Simulation summary

binary-encounter-Bethe (BEB) theory on G0W0 levels//ωB97X-D3(BJ) run on gaseous Ga(NCO)2, name: bis(isocyanato)gallium (remark: this method missed its lab check) finished: peak electron-impact total ionization cross section (TICS) = 12.1 Å²
binary-encounter-Bethe (BEB) theory on G0W0 levels//ωB97X-D3(BJ) run on gaseous Ga(acac)2, name: bis(acetylacetonato)gallium (remark: this method missed its lab check) finished: peak electron-impact total ionization cross section (TICS) = 34.9 Å²
binary-encounter-Bethe (BEB) theory on G0W0 levels//ωB97X-D3(BJ) run on gaseous BHEt2, name: diethylborane (remark: this method missed its lab check) finished: peak electron-impact total ionization cross section (TICS) = 14.7 Å²
binary-encounter-Bethe (BEB) theory on G0W0 levels//ωB97X-D3(BJ) run on gaseous B(GeH3)Cl2, name: dichloro(germyl)borane (remark: this method missed its lab check) finished: peak electron-impact total ionization cross section (TICS) = 13.2 Å²
binary-encounter-Bethe (BEB) theory on G0W0 levels//ωB97X-D3(BJ) run on gaseous Ga(Me-amd), name: (N,N'-dimethylacetamidinato)gallium (remark: this method missed its lab check) finished: peak electron-impact total ionization cross section (TICS) = 19.5 Å²
binary-encounter-Bethe (BEB) theory on Hartree-Fock orbitals with an ωB97M-V threshold run on gaseous Si(SiH3)F3, name: trifluoro(silyl)silane (remark: this method missed its lab check) finished: peak electron-impact total ionization cross section (TICS) = 8.60 Å²
binary-encounter-Bethe (BEB) theory on Hartree-Fock orbitals with an ωB97M-V threshold run on gaseous AlH(NMe2)2, name: bis(dimethylamido)hydridoaluminium (remark: this method missed its lab check) finished: peak electron-impact total ionization cross section (TICS) = 18.7 Å²
binary-encounter-Bethe (BEB) theory on G0W0 levels//ωB97X-D3(BJ) run on gaseous BMe2(NHMe), name: dimethyl(methylamino)borane (remark: this method missed its lab check) finished: peak electron-impact total ionization cross section (TICS) = 14.1 Å²